Calculations on a neutral C-site vacancy (site 1 of 5) in Hf₂Zr₂MoC₅ in R3m, rhombohedral (30-atom cell) with r²SCAN yield a mean outward NN displacement Δr around the defect of 0.098 Å and a largest host-atom relaxation distance of 0.111 Å.